First-principles data

PBEsol gives Si: silicon with 2 O and 2 P added, and 2 Si removed, in charge state +1, structure aa85f3 an energy from the start of -0.23 eV.